r2SCAN meta-GGA predicts that FeB-type titanium monosilicide (+2.25% equibiaxial strain in (001)) has a volume of 15 Å³ per atom.

DFT-LDA predicts that CoNi2Sn6 (I4/mmm) (-1.6% equibiaxial strain in (001)) has a volume of 19 Å³ per atom.